Calculated properties

| Crystal | Space group | Case | Theory | Remark | Result |
|---|---|---|---|---|---|
| monoclinic HfO2 | P21/c | interstitial Rh, net spin 1 μB at charge 0 and 0 μB at charge -1 | HSE06 | one charge is never the lowest (negative U); one vibration describes it poorly; such barriers missed their lab check, and real ones can be far lower | classical electron trapping barrier from configuration-coordinate potential energy curves, defect charge 0 before capture 0.01 eV; Marcus activation energy for electron capture by the defect in charge state 0 0.00 eV |
| diamond-cubic Ge | Fd-3m | Re on Ge's site, net spin 1 μB at charge 0 and 0 μB at charge -1 | HSE06 | such barriers missed their lab check, and real ones can be far lower | classical electron trapping barrier from configuration-coordinate potential energy curves, defect charge 0 before capture 1.70 eV; Marcus activation energy for electron capture by the defect in charge state 0 1.98 eV; non-radiative hole-capture barrier by Marcus theory, starting from charge state -1 0.02 eV |
| β-silicon nitride | P6_3/m | Ge substitutional on N, 3-fold Si-coordinated N site, mean distance 1.73 Å, total magnetic moment 1 μB for q = +2 and 0 μB for q = +1 | r²SCAN | one charge is never the lowest (negative U); one charge would lose its carrier to a band; such barriers missed their lab check, and real ones can be far lower | height of the crossing point above the initial-state minimum in the configuration coordinate diagram, hole capture at q = +1 0.29 eV |
| alpha-quartz silica | P3_221 | Zn substitutional on Si, total magnetic moment 0 μB for q = 0 and 1 μB for q = -1 | HSE06 | a lower electronic state was found; one vibration describes it poorly; such barriers missed their lab check, and real ones can be far lower | classical electron trapping barrier from configuration-coordinate potential energy curves, defect charge 0 before capture 0.01 eV |
| 4H-silicon carbide | P6_3mc | interstitial Co atom, total spin moment of 2 μB in the +1 charge state and 1 μB in the 0 charge state, with a metastable structure in the +1 charge state | HISS | one charge is never the lowest (negative U); from an extrapolated curve; such barriers missed their lab check, and real ones can be far lower | height of the crossing point above the initial-state minimum in the configuration coordinate diagram, hole capture at q = 0 1.70 eV |
| IGZO | P2/m | complex formed by a vacancy on the O sublattice and an Al substitutional on Ga, ordered cation arrangement, O site bonded to 1 Ga and 3 In at 2.15 Å on average, net magnetization 0 μB (q = +2), 1 μB (q = +1) | HISS | one charge is never the lowest (negative U); the pair isn't bound at some charges; such barriers missed their lab check, and real ones can be far lower | height of the crossing point above the initial-state minimum in the configuration coordinate diagram, hole capture at q = +1 1.35 eV |
| gallium nitride | - | complex formed by a vacancy on the Ga sublattice and a Sc substitutional on Ga, total magnetic moment 3 μB for q = 0 and 2 μB for q = -1 | HISS | the spin is unsure; from an extrapolated curve; such barriers missed their lab check, and real ones can be far lower | classical electron trapping barrier from configuration-coordinate potential energy curves, defect charge 0 before capture 0.83 eV; height of the crossing point above the initial-state minimum in the configuration coordinate diagram, hole capture at q = -1 0.46 eV |
| sapphire (alumina) | - | Fe substitutional on Al, total spin moment of 2 μB in the +1 charge state and 3 μB in the 0 charge state, with a metastable structure in the 0 charge state | HISS | a lower electronic state was found; such barriers missed their lab check, and real ones can be far lower | height of the crossing point above the initial-state minimum in the configuration coordinate diagram, hole capture at q = 0 0.19 eV; non-radiative hole-capture barrier by Marcus theory, starting from charge state 0 0.11 eV |